{"compound": "Ir1 Ta4 W3", "space_group": "Pmmm, no. 47", "system": "point defect Ti_Ta (next to 2 Ir and 6 W), 1-in-16 replacement", "method": "r2SCAN-L", "remark": "doubtful: it includes the strain energy of another functional's geometry", "energy of substitution [eV]": -0.09}
{"compound": "stannite-type Cu2CdSiTe4", "system": "point defect As_Cd, 1-in-4 replacement", "method": "r2SCAN meta-GGA", "energy of substitution [eV]": 2.32}
{"compound": "Sc2Sb2S3Se3", "space_group": "R3m", "system": "N substituting for S (site 1 of 3), 1 in 12", "method": "r2SCAN+rVV10", "remark": "doubtful", "energy of substitution [eV]": 2.63}
{"compound": "V1 W1", "space_group": "Pm-3m, no. 221", "system": "point defect Zr_V, 1-in-16 replacement", "method": "GGA-PBEsol", "energy of substitution [eV]": 1.39}
{"compound": "Au14 In1 Zn1", "space_group": "P4/mmm, no. 123", "system": "point defect Pd_Au (site 2 of 5), 1-in-28 replacement", "method": "GGA-PBEsol", "energy of substitution [eV]": -0.26}
{"compound": "SrSc2TiO6", "space_group": "Pmn21", "system": "Y substituting for Sr, 1 in 4", "method": "r2SCAN+D3(BJ)-ATM", "remark": "doubtful: it includes the strain energy of another functional's geometry", "energy of substitution [eV]": -0.63}
{"compound": "Au1 C2 In1 Ti4", "space_group": "P-6m2, no. 187", "system": "point defect Al_In, 1-in-4 replacement", "method": "r2SCAN meta-GGA", "energy of substitution [eV]": 0.01}
{"compound": "WB", "space_group": "C2/c", "system": "In substituting for W, 1 in 14", "method": "rev-vdW-DF2", "remark": "doubtful: it includes the strain energy of another functional's geometry", "energy of substitution [eV]": 4.00}
{"compound": "C1 Mo1 Nb1 Ru1", "space_group": "P-6m2, no. 187", "system": "point defect Zr_Nb, 1-in-8 replacement", "method": "GGA-PBEsol", "energy of substitution [eV]": -0.20}
{"compound": "As2 B1 Ga1", "space_group": "P3m1, no. 156", "system": "point defect Zn_Ga, 1-in-9 replacement", "method": "HSE06 hybrid DFT", "remark": "doubtful", "energy of substitution [eV]": 0.40}
{"compound": "Mn3 Ni8 Sc1", "space_group": "P3m1, no. 156", "system": "point defect Cu_Ni (site 1 of 4), 1-in-24 replacement", "method": "MACE-MPA-0 (machine-learned potential)", "energy of substitution [eV]": 0.26}
{"compound": "Pd2 Se3 Tl1", "space_group": "P-3m1, no. 164", "system": "point defect Ir_Pd (6-fold site), 1-in-12 replacement", "method": "r2SCAN meta-GGA", "energy of substitution [eV]": 0.40}